DFT results

When Cr at the Σ11 (113)[1-10] symmetric tilt grain boundary in fcc Cu (most stable site, one solute atom per 0.85 nm²) is calculated with r²SCAN, the solute-to-nearest-Cu distance for the Cr solute is 2.57 Å, the Bader charge of the Cr solute is 0.75 e, the on-site moment of the Cr solute by Hirshfeld population analysis is 3.52 μ_B and the site volume of the Cr solute from Voronoi tessellation is 12.7 Å³.